formula & symmetry & case & method & remark & magnetic moment [μB/atom] \\
\hline
IrNi4PtRu2Si4 & No. 107 & - & PBEsol+SOC & - & 0.04 \\
CoCu2In2 & No. 156 & pressure: 16 GPa & LDA (VWN) & - & 0.00 \\
Br5K2Ni & No. 107 & - & MS1 & - & 0.12 \\
Co4Fe3Ge & No. 123 & - & r2SCAN & - & 1.97 \\
NbTiMn4 & F-43m & - & r2SCAN & doubtful & 0.90 \\
Co2Ga3HgNi2 & No. 69 & - & r2SCAN & - & 0.31 \\
CoNb3 & No. 223 & fixed Nb3Rh cell & r2SCAN & doubtful: the cells may be in different spin or electronic states, so their differences needn't come from the stated change & 0.18 \\
B2 MnPd & - & shear strain of +5.4% between the [110] and [001] directions & rVV10 & not the ground state & 2.19 \\
Cu2Ni3Pt & No. 12 & - & r2SCAN & - & 0.35 \\
BaGeMn & No. 129 & (100) biaxial strain, ε∥ = -3%, ε⊥ = 0 & TM & - & 1.20 \\
Ta4TiCN4 & P3m1 & - & PBEsol & - & 0.06 \\
CrGa & No. 63 & - & PBEsol+SOC & - & 0.41 \\